Relaxed structures from a DFT study of these cases:
- Ir in place of one Co atom 0.1 Å below the Co/Si-terminated CoSi(100) surface
- Ir in place of one Co atom 0.9 Å below the Co/Si-terminated CoSi(100) surface
- Ir in place of one Co atom 3.0 Å below the Co/Si-terminated CoSi(100) surface
- Ir in place of one Co atom 4.3 Å below the Co/Si-terminated CoSi(100) surface

They can include metastable forms, forms that only their symmetry keeps from distorting, and reference structures, such as a clean host or a free molecule. Many lattices were held, and may come from another functional. Learned potentials proposed many of the starting structures, and made any amorphous part.

A slab (39 Co, 1 Ir and 40 Si atoms), relaxed in rev-vdW-DF2 with the first 24 atoms held:
80
Lattice="8.833 0 0 0 8.833 0 0 0 23.3" pbc="T T F"
Co 3.776 1.568 5.5
Co 8.193 1.568 5.5
Co 3.776 5.985 5.5
Co 8.193 5.985 5.5
Si 2.903 3.722 5.555
Si 7.319 3.722 5.555
Si 2.903 8.139 5.555
Si 7.319 8.139 5.555
Si 1.514 1.514 6.374
Si 5.93 1.514 6.374
Co 0.64 3.776 6.428
Co 5.056 3.776 6.428
Si 1.514 5.93 6.374
Si 5.93 5.93 6.374
Co 0.64 8.193 6.428
Co 5.056 8.193 6.428
Co 2.848 2.848 7.708
Co 7.265 2.848 7.708
Co 2.848 7.265 7.708
Co 7.265 7.265 7.708
Si 3.722 0.695 7.763
Si 8.139 0.695 7.763
Si 3.722 5.111 7.763
Si 8.139 5.111 7.763
Co 1.576 0.632 8.631
Co 5.992 0.633 8.631
Si 0.688 2.893 8.566
Si 5.104 2.892 8.566
Co 1.576 5.047 8.634
Co 5.993 5.047 8.632
Si 0.688 7.308 8.565
Si 5.103 7.309 8.565
Co 3.775 1.555 9.923
Co 8.193 1.555 9.923
Co 3.774 5.97 9.922
Co 8.194 5.97 9.92
Si 2.903 3.708 9.976
Si 7.321 3.708 9.975
Si 2.902 8.125 9.972
Si 7.319 8.125 9.969
Si 1.516 1.502 10.785
Si 5.932 1.505 10.786
Co 0.643 3.757 10.834
Co 5.061 3.757 10.831
Si 1.513 5.92 10.79
Si 5.928 5.919 10.782
Co 0.641 8.175 10.828
Co 5.058 8.177 10.825
Co 2.842 2.844 12.136
Co 7.27 2.842 12.137
Co 2.84 7.263 12.123
Co 7.249 7.255 12.117
Si 3.722 0.672 12.189
Si 8.139 0.666 12.188
Si 3.725 5.097 12.185
Si 8.143 5.098 12.186
Co 1.57 0.646 13.016
Co 5.987 0.646 13.005
Si 0.698 2.873 12.999
Si 5.115 2.889 12.997
Co 1.574 5.076 13.014
Co 5.99 5.067 13.011
Si 0.688 7.31 12.998
Si 5.105 7.315 12.996
Co 8.134 1.53 14.309
Co 3.734 1.557 14.31
Co 3.734 5.986 14.31
Co 8.125 6.003 14.306
Si 2.967 3.737 14.472
Si 7.283 3.715 14.493
Si 7.3 8.15 14.531
Si 2.891 8.156 14.54
Co 5.118 3.787 15.132
Co 0.665 8.192 15.116
Co 5.09 8.203 15.111
Si 1.498 1.499 15.219
Si 5.889 1.572 15.173
Si 5.89 6.012 15.17
Si 1.493 6.062 15.195
Ir 0.698 3.777 15.264

A slab (39 Co, 1 Ir and 40 Si atoms), relaxed in rev-vdW-DF2 with the first 24 atoms held:
80
Lattice="8.833 0 0 0 8.833 0 0 0 23.3" pbc="T T F"
Co 3.776 1.568 5.5
Co 8.193 1.568 5.5
Co 3.776 5.985 5.5
Co 8.193 5.985 5.5
Si 2.903 3.722 5.555
Si 7.319 3.722 5.555
Si 2.903 8.139 5.555
Si 7.319 8.139 5.555
Si 1.514 1.514 6.374
Si 5.93 1.514 6.374
Co 0.64 3.776 6.428
Co 5.056 3.776 6.428
Si 1.514 5.93 6.374
Si 5.93 5.93 6.374
Co 0.64 8.193 6.428
Co 5.056 8.193 6.428
Co 2.848 2.848 7.708
Co 7.265 2.848 7.708
Co 2.848 7.265 7.708
Co 7.265 7.265 7.708
Si 3.722 0.695 7.763
Si 8.139 0.695 7.763
Si 3.722 5.111 7.763
Si 8.139 5.111 7.763
Co 1.576 0.632 8.634
Co 5.993 0.632 8.634
Si 0.688 2.893 8.566
Si 5.105 2.892 8.566
Co 1.576 5.048 8.632
Co 5.993 5.048 8.632
Si 0.687 7.309 8.565
Si 5.104 7.309 8.566
Co 3.777 1.553 9.922
Co 8.193 1.554 9.921
Co 3.776 5.969 9.922
Co 8.194 5.971 9.921
Si 2.903 3.709 9.972
Si 7.322 3.709 9.971
Si 2.901 8.118 9.968
Si 7.322 8.127 9.973
Si 1.507 1.503 10.79
Si 5.929 1.504 10.792
Co 0.643 3.761 10.833
Co 5.06 3.763 10.827
Si 1.514 5.919 10.788
Si 5.929 5.923 10.784
Co 0.643 8.174 10.831
Co 5.061 8.174 10.831
Co 2.827 2.844 12.113
Co 7.27 2.84 12.123
Co 2.838 7.253 12.129
Co 7.257 7.257 12.122
Si 3.704 0.655 12.158
Si 8.145 0.675 12.195
Si 3.719 5.085 12.197
Si 8.146 5.093 12.189
Co 1.554 0.641 13.025
Co 6.004 0.646 13.02
Si 0.698 2.904 13.02
Si 5.153 2.937 12.988
Co 1.57 5.066 13.024
Co 5.996 5.082 13.012
Si 0.691 7.311 13.005
Si 5.111 7.316 13.006
Co 8.147 1.569 14.321
Co 3.733 5.983 14.313
Co 8.142 5.989 14.304
Ir 3.726 1.577 14.389
Si 7.308 3.746 14.524
Si 7.307 8.148 14.533
Si 2.86 3.83 14.645
Si 2.869 8.084 14.566
Co 0.648 3.804 15.14
Co 5.124 3.821 15.133
Co 0.663 8.197 15.129
Co 5.114 8.178 15.137
Si 1.411 1.598 15.246
Si 5.982 1.577 15.239
Si 1.447 5.998 15.201
Si 5.9 6.008 15.18

A slab (39 Co, 1 Ir and 40 Si atoms), relaxed in rev-vdW-DF2 with the first 24 atoms held:
80
Lattice="8.833 0 0 0 8.833 0 0 0 23.3" pbc="T T F"
Co 3.776 1.568 5.5
Co 8.193 1.568 5.5
Co 3.776 5.985 5.5
Co 8.193 5.985 5.5
Si 2.903 3.722 5.555
Si 7.319 3.722 5.555
Si 2.903 8.139 5.555
Si 7.319 8.139 5.555
Si 1.514 1.514 6.374
Si 5.93 1.514 6.374
Co 0.64 3.776 6.428
Co 5.056 3.776 6.428
Si 1.514 5.93 6.374
Si 5.93 5.93 6.374
Co 0.64 8.193 6.428
Co 5.056 8.193 6.428
Co 2.848 2.848 7.708
Co 7.265 2.848 7.708
Co 2.848 7.265 7.708
Co 7.265 7.265 7.708
Si 3.722 0.695 7.763
Si 8.139 0.695 7.763
Si 3.722 5.111 7.763
Si 8.139 5.111 7.763
Co 1.577 0.634 8.632
Co 5.987 0.64 8.633
Si 0.689 2.892 8.567
Si 5.102 2.888 8.567
Co 1.578 5.043 8.635
Co 5.989 5.039 8.624
Si 0.695 7.305 8.567
Si 5.102 7.311 8.571
Co 3.775 1.554 9.926
Co 8.201 1.559 9.928
Co 3.762 5.964 9.923
Co 8.21 5.955 9.911
Si 7.355 8.156 9.916
Si 2.9 3.705 9.983
Si 7.324 3.71 9.984
Si 2.899 8.124 9.98
Si 1.524 1.508 10.795
Si 5.932 1.505 10.798
Co 5.052 3.74 10.84
Co 0.652 3.753 10.846
Si 1.514 5.913 10.803
Si 5.879 5.865 10.754
Co 0.67 8.187 10.832
Co 5.038 8.193 10.829
Co 2.849 2.838 12.144
Co 7.263 2.838 12.144
Co 2.848 7.249 12.14
Ir 7.245 7.245 12.148
Si 3.726 0.68 12.211
Si 8.178 0.729 12.22
Si 3.733 5.085 12.221
Si 8.177 5.013 12.266
Co 1.588 0.654 13.044
Si 0.717 2.889 13.039
Si 5.111 2.891 13.027
Co 5.98 0.673 13.057
Co 5.981 5.041 13.068
Co 1.586 5.062 13.052
Si 0.755 7.31 13.06
Si 5.027 7.352 13.067
Co 3.731 1.569 14.346
Co 8.153 1.569 14.357
Co 3.724 5.978 14.358
Co 8.157 5.969 14.384
Si 2.902 3.733 14.567
Si 7.315 3.729 14.59
Si 2.895 8.164 14.597
Si 7.307 8.169 14.654
Co 0.689 3.79 15.15
Si 1.481 1.591 15.209
Si 5.892 1.594 15.211
Co 5.097 3.788 15.151
Si 1.482 6.002 15.224
Si 5.886 6.008 15.212
Co 0.687 8.207 15.156
Co 5.089 8.215 15.172

A slab (39 Co, 1 Ir and 40 Si atoms), relaxed in rev-vdW-DF2 with the first 24 atoms held:
80
Lattice="8.833 0 0 0 8.833 0 0 0 23.3" pbc="T T F"
Co 3.776 1.568 5.5
Co 8.193 1.568 5.5
Co 3.776 5.985 5.5
Co 8.193 5.985 5.5
Si 2.903 3.722 5.555
Si 7.319 3.722 5.555
Si 2.903 8.139 5.555
Si 7.319 8.139 5.555
Si 1.514 1.514 6.374
Si 5.93 1.514 6.374
Co 0.64 3.776 6.428
Co 5.056 3.776 6.428
Si 1.514 5.93 6.374
Si 5.93 5.93 6.374
Co 0.64 8.193 6.428
Co 5.056 8.193 6.428
Co 2.848 2.848 7.708
Co 7.265 2.848 7.708
Co 2.848 7.265 7.708
Co 7.265 7.265 7.708
Si 3.722 0.695 7.763
Si 8.139 0.695 7.763
Si 3.722 5.111 7.763
Si 8.139 5.111 7.763
Si 5.101 7.281 8.526
Co 1.57 0.636 8.63
Co 6.003 0.646 8.619
Si 0.691 2.894 8.57
Si 5.101 2.898 8.568
Co 1.572 5.048 8.637
Co 5.995 5.043 8.636
Si 0.683 7.3 8.558
Co 3.758 1.584 9.919
Co 8.201 1.559 9.931
Co 3.762 5.942 9.928
Co 8.201 5.964 9.936
Si 2.897 3.715 9.993
Si 7.337 3.714 9.979
Si 2.824 8.089 9.958
Si 7.375 8.128 9.96
Si 1.518 1.51 10.807
Si 5.964 1.584 10.772
Si 1.51 5.913 10.812
Si 5.964 5.863 10.811
Co 0.644 3.76 10.853
Co 5.06 3.759 10.859
Co 0.645 8.181 10.852
Ir 5.041 8.192 10.873
Si 8.141 0.681 12.221
Co 7.267 2.849 12.157
Co 2.834 2.858 12.162
Si 3.726 5.09 12.231
Si 8.151 5.086 12.231
Co 2.812 7.241 12.175
Co 7.285 7.244 12.167
Si 3.671 0.729 12.291
Si 0.688 2.902 13.036
Si 5.11 2.895 13.042
Si 0.684 7.319 13.04
Co 1.547 0.661 13.059
Co 6.004 0.669 13.073
Co 1.572 5.067 13.056
Co 5.996 5.062 13.061
Si 5.151 7.278 13.114
Co 3.721 1.576 14.386
Co 8.14 1.575 14.351
Co 3.723 5.978 14.359
Co 8.142 5.986 14.354
Si 2.89 3.743 14.581
Si 7.307 3.741 14.581
Si 2.895 8.156 14.57
Si 7.311 8.159 14.585
Si 1.461 1.597 15.22
Si 5.889 1.595 15.226
Co 0.674 3.795 15.152
Co 5.091 3.789 15.159
Si 1.468 6.011 15.211
Si 5.889 5.991 15.248
Co 0.678 8.211 15.156
Co 5.096 8.207 15.175
